First-principles data

When SrSi2O5 (Cmce) is calculated with r2SCAN, the m*_DOS (electrons) is 0.45 m_0, the 300 K effective density of conduction-band states NC is 7.7e+18 cm^-3, the energy separation to the next conduction band is 0.55 eV, the mh* is 2.1 m_0, the valence band DOS mass is 4.0 m_0 and the VB effective density of states at 300 K is 2e+20 cm^-3. We ran r2SCAN on Cu4Zn2Ga3 (C2/m) and found that its PDOS(EF) of copper 3d orbitals per eV per atom of Cu is 0.086, its PDOS(EF) of zinc 3d orbitals per eV per atom of Zn is 0.010, its PDOS(EF) of gallium 4s orbitals per eV per atom of Ga is 0.083 and its PDOS(EF) of gallium 4p orbitals per eV per atom of Ga is 0.35. We ran r2SCAN on Pd5AuAs (P4/mmm) and found that its real part of the dielectric function at 633 nm is -4.7 and its ε″(633 nm) is 18. We ran r2SCAN on Mg14ZrAl (P-6m2) and found that its (ρλ)_max (worst transport axis) is 33.5 ×10⁻¹⁶ Ω m² and its spin polarisation of the current is 0.0 %. When K2Ca6Si4O15 (P2/c) is calculated with r2SCAN, the ⟨q_Bader⟩(K) is 0.83 e, the ⟨q_Bader⟩(Ca) is 1.61 e, the ⟨q_Bader⟩(Si) is 3.30 e and the ⟨q_Bader⟩(O) is -1.63 e. When C12H12Ho2N2O16 (P-1) is calculated with r2SCAN+rVV10, the E_f is -1.18 eV per atom. We ran HSE06 on Ce2PuO4Te (P4/mmm) and found that its computed Eg^dir is 0.87 eV. When Y3RhPt2Zn3 (P-62m) is calculated with r2SCAN, the volume is 19.3 Å3/atom. When V2WP3 (Pmc21) is calculated with r2SCAN, the mean atoms-in-molecules (AIM) basin volume for V is 9.6 Å^3, the mean atoms-in-molecules (AIM) basin volume for W is 14.0 Å^3 and the mean atoms-in-molecules (AIM) basin volume for P is 16.4 Å^3. When V2WIr3 (P4/mmm) is calculated with r2SCAN, the ħω_p (intraband, unscreened) is 6.78 eV, the minimum unscreened ħω_p over polarizations is 5.92 eV, the solar absorptance of an opaque sample is 37 %, the T_lum (film thickness 10 nm) is 11 %, the width of the energy range where the principal components of Re ε differ in sign is 0.00 eV and the avg. Im ε_inter for λ from 800 to 2500 nm is 23. We ran r2SCAN on Nb4CoP (P4/mcc) and found that its N(EF) is 0.76 per eV per atom. When PbBi4S7 (Cm) is calculated with r2SCAN+rVV10, the Bi–S nearest-neighbor distance is 2.68 Å and the Pb–S nearest-neighbor distance is 2.79 Å.